Computed values

GW (G0W0@PBEsol) gives HfSn2GeO8 [#35] a calculated bandgap of 3.5 eV.
DFT-PBEsol gives spinel manganese gallate (remark: doubtful) a directional harmonic mean hole mass ⟨1/mh*⟩⁻¹ of 3.744 mₑ.
PBE+D3 predicts that Al4Sb3P [#215] (uniaxially strained by +3% along [111], zero transverse strain) has a directional harmonic mean hole mass ⟨1/mh*⟩⁻¹ of 0.185 mₑ, an E(ε) − E(0) of 7.826 meV atom⁻¹ and a longitudinal stress in uniaxial tension (+) or compression (−) of 3.288 GPa.
DFT (LDA) gives BaSrSnTiO6 [#25] (remark: without LO-TO splitting) a highest-frequency Γ mode without LO–TO splitting of 787 1/cm.
HSE06@PBE gives Cd3S2Se [#156] (uniaxial strain ε = +1% along [0001]) a calculated lowest direct band-gap energy E_dir of 1.431 eV.
r2SCAN+rVV10 gives Pb2FeTeO6 [Fm-3m] a magnetic moment per atom of 0.4 μB/atom.
DFT-PBEsol predicts that La2ScRuO6 [P4/mmm] (at 3 GPa) has a near-Fermi-level density of states (DOS, window half-width ≈ 0.2 eV) of 0.339 states/eV per atom.
revPBE gives CrFe3O6 [R3] (remark: doubtful: it includes the strain energy of another functional's geometry) an E_f of -1.4 eV/atom.